Computed values

[LDA] Mg1 O3 Zr1(10-11) (space group R-3), t_film = 8.8 Å: ionization energy = 6.68 eV